Calculated properties

## α-cristobalite SiO2(101) with 4.9 Q3 silanols (single Si-OH) per nm², reaction O-Co(C5H5)* + MeOH → O-Co(OMe)* + CpH (co-reactant's ligand exchange; following O-H* + CoCp2 → O-Co(C5H5)* + CpH; the grafted Co is bonded to one O and one OH of the surface), 1.63 nm² simulation cell
transition-state theory on rev-vdW-DF2//r2SCAN+rVV10 results
remark: r2SCAN+rVV10 missed its lab check on barriers; a spin crossing wasn't calculated; the products lie above the transition state; the reference surface isn't in its lowest form; the reference surface relaxed to a lower form
log10 of the rate of crossing the barrier in s⁻¹ (from the gas at 1 Torr, per free site, 300 °C): -0.3
log10 of the rate of crossing the barrier in s⁻¹ (from the gas at 1 Torr, per free site, 400 °C): -0.1